DFT results

Task: estimate the HSE06+D3(BJ) result for C₂N₂O₆S₂ in No. 15 (at 3 GPa).
Answer: mean atomic volume 11.3 Å^3/atom

Task: estimate the HSE06+BSE result for SiO₂ in No. 141.
Answer: E_b^exc of the direct-exciton ground state 0.746 eV and refractive index at 589 nm including excitonic effects 1.762
As measured, SiO2 (α-cristobalite) has a refractive index of 1.484 (single value). As measured, SiO2 (α-quartz, P3121) has an exciton binding energy of 0.6 eV (single crystal, approximate, absorption edge minus first exciton peak).

Task: estimate the SG4 result for TiRhPtCu in No. 47.
Answer: mean atomic volume 13.6 Å^3/atom

Q: What does DFT-r2SCAN give for In₆NP₄As in No. 156?
A: The enthalpy of formation is -0.22 eV per atom.

Q: What does DFT-r2SCAN give for NbCo₄Al₃ in No. 139 (+1% biaxial strain in the (001) plane)?
A: The mean atomic volume is 12.4 Å^3/atom.

Task: estimate the SOGGA result for Sc8AlInBi2N4 in Imm2 (+3% biaxial strain in the (001) plane).
Answer: DOS near E_F (about ±0.4 eV) 0.510 states/eV per atom

Q: What does PET-OMat-S (machine-learned potential) give for Rh₂Pd in No. 164?
A: The mean atomic volume is 14.4 Å^3/atom.

Q: What does rigid-ion Morse (force field) give for CaZrO₃ in No. 167?
A: The stiffness matrix element C11 is 336.4 GPa, the stiffness matrix element C12 is 155.9 GPa, the stiffness matrix element C13 is 123.3 GPa, the stiffness matrix element C33 is 234.6 GPa and the stiffness matrix element C44 is -183.9 GPa.